Computed values

When Rh substituting for Ir (next to 6 Al, 4 Ir, 2 Ru and 2 Ti) in Ti2Ru3Ir3Al4 (Imm2) (1 in 6) is calculated with LDA, the DOS near EF (about ±0.4 eV) is 0.287 states/eV per atom. We ran HSE06 on the neutral Zn vacancy in Ca6ZnGa (I4/mmm, no. 139) (simulation box of 32 atoms) and found that its DOS near EF (about ±0.4 eV) is 0.652 states/eV per atom. When Cd4SnS3Te2 (Cm, no. 8) is calculated with PBEsol, the DOS near EF (about ±0.4 eV) is 0.190 states/eV per atom. We ran r²SCAN on Fe2In3GaSe8 (C2, no. 5) and found that its DOS near EF (about ±0.4 eV) is 0.120 states/eV per atom, its spin polarization around the Fermi energy is -97.26 % and its largest single-site spin moment (m_max) is 3.367 μB. When Ce2Cu2In (P4/mbm, no. 127) is calculated with HSE06 (remark: doubtful: the average over energy may be far from the value at the Fermi level itself, and can even change the other way), the DOS near EF (about ±0.4 eV) is 1.347 states/eV per atom. When a neutral Ga-on-Au antisite (site 2 of 4) in Au4Ga3Sn3 (P3m1, no. 156) (simulation box of 40 atoms) is calculated with r²SCAN, the DOS near EF (about ±0.4 eV) is 0.323 states/eV per atom. We ran PBEsol on O substituting for N (site 2 of 8) in HfW3Mo4N8 (Pm) (1 in 16) and found that its DOS near EF (about ±0.4 eV) is 0.375 states/eV per atom. We ran rVV10 on the neutral Mo vacancy (site 3 of 3) in Mo3VSe8 (Pmm2, no. 25) (simulation box of 24 atoms) and found that its DOS near EF (about ±0.4 eV) is 0.693 states/eV per atom. We ran LDA (VWN) on SnGeIn4Te8 (C2/m, no. 12) and found that its DOS near EF (about ±0.4 eV) is 0.308 states/eV per atom. We ran PBEsol on Ag substituting for Cu in TaNb4Cu4Si4 (I4/m, no. 87) (on 1 of 8 sublattice sites) and found that its DOS near EF (about ±0.4 eV) is 0.332 states/eV per atom. We ran mTASK on the neutral Mo vacancy in MoIr2Al8 (Immm, no. 71) (simulation box of 44 atoms) and found that its DOS near EF (about ±0.4 eV) is 0.184 states/eV per atom. When a neutral interstitial O atom in Sc3PTe (P-1, no. 2) (simulation box of 30 atoms) is calculated with vdW-DF3-opt2, the DOS near EF (about ±0.4 eV) is 0.781 states/eV per atom. We ran HSE06 on In substituting for Ni in L12 Ni3Fe (Pm-3m, no. 221) (16.7% In-doped) and found that its DOS near EF (about ±0.4 eV) is 0.211 states/eV per atom, its spin polarization around the Fermi energy is -6.84 %, its net spin magnetisation per cell is 11.1 μB and its largest single-site spin moment (m_max) is 3.520 μB. When I substituting for Se in V2Se (P4/nmm, no. 129) (on 1 of 8 sublattice sites) is calculated with r²SCAN+D3(BJ), the DOS near EF (about ±0.4 eV) is 0.767 states/eV per atom. When the neutral Ba vacancy (12-fold site) in Ba3LaFe2O9 (P-3m1, no. 164) (simulation box of 30 atoms) is calculated with WC, the DOS near EF (about ±0.4 eV) is 0.299 states/eV per atom, the spin polarization around the Fermi energy is -53.71 %, the net spin magnetisation per cell is 12.09 μB and the largest single-site spin moment (m_max) is 2.290 μB. We ran HSE06 on Ta3V2Ni (Cmmm, no. 65) and found that its DOS near EF (about ±0.4 eV) is 0.784 states/eV per atom. When Sr6AlGaO2 (Fm-3m, no. 225) is calculated with HSE06, the DOS near EF (about ±0.4 eV) is 0.587 states/eV per atom and the highest Γ-point phonon frequency of the simulation cell is 295.0 1/cm. When Al substituting for Ga in Pt2NiGa (P4/mmm, no. 123) (on 1 of 8 sublattice sites) is calculated with PBEsol, the DOS near EF (about ±0.4 eV) is 0.795 states/eV per atom, the spin polarization around the Fermi energy is -12.51 % and the largest single-site spin moment (m_max) is 0.323 μB. We ran PBEsol on Na substituting for Ta in β-ditantalum nitride (on 1 of 18 sublattice sites) and found that its DOS near EF (about ±0.4 eV) is 0.325 states/eV per atom. We ran r²SCAN on a neutral Zn-on-Au antisite (site 1 of 3) in Sr2Au4Zn3Ga (P-4m2, no. 115) (simulation box of 30 atoms) and found that its DOS near EF (about ±0.4 eV) is 0.404 states/eV per atom. We ran r²SCAN on Ta substituting for Zr in Hf3Zr2CN4 (I4/mmm, no. 139) (on 1 of 10 sublattice sites) (remark: doubtful) and found that its DOS near EF (about ±0.4 eV) is 0.261 states/eV per atom. We ran HSE06 on Sn substituting for Sb (site 3 of 3) in Mo2Sb3 (C2/m, no. 12) (on 1 of 18 sublattice sites) (remark: doubtful: the average over energy may be far from the value at the Fermi level itself, and can even change the other way) and found that its DOS near EF (about ±0.4 eV) is 0.321 states/eV per atom. We ran HSE06 on Zr substituting for Nb (site 2 of 2) in Hf2Nb3C5 (C2/m, no. 12) (on 1 of 9 sublattice sites) and found that its DOS near EF (about ±0.4 eV) is 0.230 states/eV per atom. We ran PBEsol on a neutral F interstitial in RbNaHgF6 (P312) (27-atom cell) (remark: doubtful: the average over energy may be far from the value at the Fermi level itself, and can even change the other way) and found that its DOS near EF (about ±0.4 eV) is 0.492 states/eV per atom.